Simulation summary

Formula & Space group & Method & Hill shear modulus [GPa] & Modulus of elasticity (Hill average) [GPa] & Elastic tensor component C11 [GPa] & Elastic tensor component C12 [GPa] & Elastic tensor component C13 [GPa] \\
\hline
B3N2P & I-4m2 & DFT-LDA & 266.4 & 607.0 & 636.6 & 48.11 & 141.4 \\